At the Boltzmann equation in the hybrid HSE06 level, TlYSe4 in #125 shows a ratio of coherences' conductivity κC to total lattice thermal conductivity at room temperature (Boltzmann equation, HSE06) of 11.52 %, a lattice thermal conductivity anisotropy ratio κ_max/κ_min at room temperature (BTE, HSE06) of 3.03, a smallest principal value of the HSE06 BTE lattice thermal conductivity tensor at room temperature of 0.46 W/m·K, an average fractional linewidth Γ/ω at room temperature from the HSE06 phonon BTE of 3.50 % and a Tr(κph)/3 at room temperature at the HSE06 level of 1.09 W/m·K.

At the AMSET without the carriers' screening of phonons (r²SCAN's bands fitted to HSE06's, with spin-orbit coupling) level, Sr3Ga2P4 in #15 shows a Fröhlich scattering fraction for holes in the impurity-free crystal at 600 K of 99 %, a ratio of the maximum p-type power factor along the best axis to the worst-axis power factor at the same carrier concentration (AMSET, 600 K) of 2.7, a maximum p-type power factor along the best axis at 600 K from AMSET of 6.2 μW/(cm K²), an AMSET electrical conductivity at 600 K for a hole concentration of 10¹⁹ cm⁻³ of 30 S/cm and an AMSET-calculated mobility at 600 K for a hole concentration of 10¹⁹ cm⁻³ of 18 cm²/Vs.

According to strained cells' levels (r²SCAN, without spin-orbit coupling), Cs2SiSe3 in #12 has a CBM deformation potential E_def of 0.7 eV.

According to hybrid DFT (HSE06), CaSe in #194 has a total magnetic moment per atom of 0.00 μB per atom.

At the Boltzmann equation in r²SCAN level, LaTaN3 in #14 shows a fractional contribution of intermode tunnelling to κph at room temperature from the phonon Boltzmann equation in r2SCAN of 6.94 %, a r2SCAN Boltzmann-transport lattice thermal conductivity anisotropy (highest/lowest direction) at room temperature of 1.45, a κ_lat along the lowest-conductivity axis (T = 300 K, BTE, r²SCAN) of 4.67 W/m·K, a ⟨Γ/ω⟩ (phonon BTE, r2SCAN, 300 K) of 1.60 %, a mean κ_lat at room temperature obtained by solving the phonon Boltzmann equation with r2SCAN force constants of 5.38 W/m·K and an average lattice thermal conductivity at room temperature for a grain size of 20 nm (r2SCAN) of 2.82 W/m·K.

According to DFT (r2SCAN), Al3BN4 in #31 has a total magnetic moment per atom of 0.00 μB per atom.

At the DFT (r2SCAN) level, a (011)-oriented surface of Sr3Au11 in #71 shows a surface energy σ of 0.75 J/m2.

According to DFT (r2SCAN), Mn2Co3Si in #65 has a bulk modulus K of 210 GPa.